Computed values

| Compound | Symmetry | System | Functional | Remark | ΔE_f [eV] |
|---|---|---|---|---|---|
| AgK5O2Cl2 | Cmmm | neutral K vacancy (14-fold site), 30-atom cell, chemical potentials of the pure elements | PBEsol | - | 2.0 |
| ZnCuNiY | R3m | neutral Zn vacancy, 32-atom cell, chemical potentials of the pure elements | MACE-MPA-0 (machine-learned potential) | - | 1.8 |
| Cu2Zr2Si2AsP | P4mm | neutral Cu self-interstitial, 32-atom cell, chemical potentials of the pure elements | r2SCAN | - | 1.3 |
| Pt4Y2Ge3Si | P-4m2 | neutral Si-on-Pt antisite defect (site 2 of 3), 30-atom cell, chemical potentials of the pure elements | HSE06 | doubtful: it includes the strain energy of another functional's geometry | 1.2 |
| ordered GaP0.5As0.5 | Pmc2_1 | neutral Ga vacancy (site 3 of 4), 32-atom cell, chemical potentials of the pure elements | LDA | doubtful: it includes the strain energy of another functional's geometry | 3.5 |
| NiCo4Nb | F-43m | neutral Ni-on-Co antisite defect, 24-atom cell, chemical potentials of the pure elements | LDA | doubtful: it includes the strain energy of another functional's geometry | -0.1 |
| Hf6PtIn2 | P-62m | neutral In interstitial, 27-atom cell, from the pure elements | r2SCAN | - | 3.6 |
| NbVO5 | P4/nmm | neutral V vacancy, 28-atom cell, from the pure elements | PBEsol | - | 16.3 |
| Ti4SnC2Se | P-6m2 | neutral Se-on-Ti antisite (site 1 of 2), 32-atom cell, from the pure elements | vdW-DF2 | doubtful: it includes the strain energy of another functional's geometry | 6.5 |
| HfSe | P6_3/mmc | neutral Se vacancy, supercell size: 36 atoms, chemical potential limit: Se-rich | HSE06 | doubtful: it includes the strain energy of another functional's geometry | 4.0 |
| GaIn3N2As2 | Cm | neutral interstitial H, 48-atom cell, chemical potentials of the pure elements | HSE06 | doubtful: it includes the strain energy of another functional's geometry | 0.0 |
| TaLa2KO6 | R3 | neutral Ta-on-La antisite defect (site 2 of 2), 30-atom cell, chemical potentials of the pure elements | MS1 | doubtful: it includes the strain energy of another functional's geometry | 4.8 |